Calculated properties

## hexagonal MoSeTe (space group P-6m2)
optB88-vdW results
hole mass (harmonic mean over directions): 1.072 m_e

## monoclinic CSnO4 (space group C2)
mBJ results
remark: doubtful
hole mass (harmonic mean over directions): 3.073 m_e

## rhombohedral ScBi2AlO6 (space group R3), +2% (0001) biaxial strain
DFT (PBEsol) results
remark: doubtful
hole mass (harmonic mean over directions): 2.396 m_e

## LaYAl2O6 (space group P-3m1)
DFT-LDA results
hole mass (harmonic mean over directions): 1.696 m_e